Computed values

monoclinic HfO2(-111) hydroxylated to 2.3 bridged and 2.3 terminal OH groups/nm², surface Hf atom (bonded to 6 O and H; 1.6 Å below the adsorbate-free surface's top heavy atom; one of 2 alike) beside intact adsorbed SiH4, 0.76 nm⁻² coverage by PBEsol ΔSCF on r2SCAN+rVV10 geometries (remark: its lab check passed, but had no case like this; less sure for a transition metal in a compound) → Hf 4f7/2 CLS relative to the substrate component 0.05 eV